Nb5Ti2 in C2/m / MACE-MPA-0 (machine-learned potential) / G_Hill 19.78 GPa / VRH-averaged elastic modulus E 56.61 GPa
K2NaGaP2 in Ibam, +1.5% uniaxial strain along [010] / PBE+D4 / electron band mass 0.17 mₑ